Computed values

Q: What does r2SCAN ΔSCF give for an indium-on-gallium antisite in monoclinic InGaZnO4 [P2/m] (Ga and Zn ordered in rows, charge 0, atom: O with 4 In at 2.08 to 2.22 Å, 2.1 Å from the defect) (remark: such values missed their lab check)?
A: The core-level O 1s binding-energy shift (relative to the same site in the perfect crystal) is 0.07 eV, the core-level O 1s binding-energy shift (relative to the mean over O's sites in the perfect crystal) is -0.03 eV, the initial-state part of the O 1s shift (relative to the same site in the perfect crystal) is 0.11 eV and the final-state (screening) part of the O 1s shift (relative to the same site in the perfect crystal) is -0.04 eV.

Task: estimate the r2SCAN ΔSCF on r2SCAN+rVV10 geometries result for an O atom (in a molecule with no bond to the surface; bonded to H and C; donating an H bond to O) of intact adsorbed acetic acid on amorphous SiO2 with 4.1 OH groups/nm² (at a coverage of 0.69/nm²) (remark: not checked against measurements; one small patch, and a learned potential made the glass; the surface is metastable, as it has a lower form).
Answer: core-level O 1s binding-energy shift (relative to O bonded to H and C in gaseous AcOH) -0.45 eV, initial-state part of the O 1s shift (relative to O bonded to H and C in gaseous AcOH) 0.60 eV and final-state (screening) part of the O 1s shift (relative to O bonded to H and C in gaseous AcOH) -1.05 eV

Q: What does HSE06 ΔSCF on r2SCAN geometries give for the complex formed by substitutional gallium on the indium site and a native oxygen interstitial in c-In2O3 (charge +2, on the In site with 6 O at 2.13 to 2.23 Å, atom: O with 2 O at 1.45 to 1.46 Å and 1 Ga at 1.94 Å, part of the defect) (remark: such values missed their lab check)?
A: The core-level O 1s binding-energy shift (relative to the perfect crystal) is 6.44 eV.

Task: estimate the LAK ΔSCF on r2SCAN geometries result for an O atom (neighbours In at 2.09 Å (which has 6 O), In at 2.09 Å (6 O), In at 2.19 Å (6 O); 2.58 Å from the defect) at interstitial H (charge -1; as H on metal; nearest metals Ga at 1.5 Å, In at 2.3 Å, In at 2.5 Å, In at 3.3 Å and Ga at 3.4 Å) in amorphous In-Ga oxide (In:Ga = 3:1) (remark: not checked against measurements; a learned potential made the glass; usually not the lowest form at this charge; includes a lasting rearrangement of the glass; without the cell's charged background, about 0.2 eV higher per unit of positive charge).
Answer: core-level O 1s binding-energy shift (relative to its element's mean in the defect-free film) -1.03 eV

Q: What does LAK ΔSCF on r2SCAN geometries give for an O atom (of a hydroxyl; neighbours Ga at 1.89 Å (which has 4 O), In at 2.22 Å (6 O); H at 0.966 Å; 0.97 Å from the defect) at interstitial H (charge +1; as a hydroxyl; nearest metals Ga at 2.5 Å, In at 2.7 Å, In at 3.0 Å, In at 3.3 Å and Zn at 3.5 Å) in amorphous In-Ga-Zn oxide (In:Ga:Zn = 2:1:1) (remark: a learned potential made the glass; without the cell's charged background, about 0.2 eV higher per unit of positive charge)?
A: The core-level O 1s binding-energy shift (relative to its element's mean in the defect-free film) is 2.44 eV.

Q: What does PBEsol ΔSCF on HSE06 geometries give for an O atom (bonded to 3 Hf at 2.02 to 2.35 Å; 5.9 Å into the amorphous HfO2 from the interface) in a stack of HfO2/Ge(001) stack (remark: atoms' shifts narrowly missed their lab check; one small model of the interface)?
A: The core-level O 1s binding-energy shift (relative to the mean line inside the amorphous HfO2) is -0.35 eV, the initial-state part of the O 1s shift (relative to the mean line inside the amorphous HfO2) is -0.27 eV and the final-state (screening) part of the O 1s shift (relative to the mean line inside the amorphous HfO2) is -0.08 eV.

Task: estimate the LAK ΔSCF on r2SCAN geometries result for an O atom (bonded to 1 Al at 1.86 Å and 2 Hf at 2.02 to 2.14 Å; bonded to the added Al; 2.1 Å into the amorphous HfO2 from the electrode's outer plane) at Al on Ti's site (0.3 Å outside the electrode's outer plane) in a stack of TiN(001)/a-HfO2/TiN(001) stack (remark: atoms' shifts narrowly missed their lab check; one small model of the interface; the stack has a lower, rebuilt form; the shift's zero is unsure by a few tenths of an eV).
Answer: core-level O 1s binding-energy shift (relative to the mean line 3 to 5.5 Å from the metal in the amorphous HfO2 without the defect) -0.26 eV

Q: What does r2SCAN ΔSCF on r2SCAN+rVV10 geometries give for an O atom (bonded to Mo; accepting an H bond from O) of intact adsorbed MoO2Cl2 on amorphous HfO2 with 6.7 OH per nm² (coverage 0.84 per nm²) (remark: not checked against measurements; one small patch, and a learned potential made the glass; less sure, as electrons probably drifted into a level that the hole pulls down)?
A: The core-level O 1s binding-energy shift (relative to O bonded to Mo in gaseous MoO2Cl2) is -2.74 eV and the final-state (screening) part of the O 1s shift (relative to O bonded to Mo in gaseous MoO2Cl2) is -1.54 eV.

Q: What does PBEsol ΔSCF on r2SCAN+rVV10 geometries give for an O atom (bonded to C, and to Ru of the surface; one of 3 alike) of intact adsorbed tricarbonyl(1,3-cyclohexadiene)ruthenium on Ru(0001)-(2×2) with 0.25 ML of O in hcp sites (at a coverage of 0.99/nm²) (remark: not checked against measurements)?
A: The core-level O 1s binding-energy shift (relative to O bonded to C in gaseous Ru(chd)(CO)3, after adding the adsorbate-free surface's work function) is -2.66 eV.

Task: estimate the HSE06 ΔSCF result for an O atom (bonded to 1 Si at 1.68 Å and 2 Hf at 2.20 to 2.23 Å; 4.1 Å from the defect's centre; at the interface) at an O vacancy with added 2 H (charge +4; 0.9 Å into the amorphous SiO2 from the interface) in a stack of m-HfO2(001) on a-SiO2 (remark: atoms' shifts narrowly missed their lab check; one small model of the interface; includes a wider rearrangement of the stack; atoms move off their sites; the passivant doesn't stay bonded at the defect; the defect has rebonded away from its first site).
Answer: core-level O 1s binding-energy shift (relative to the mean line inside the monoclinic HfO2 without the defect) 2.49 eV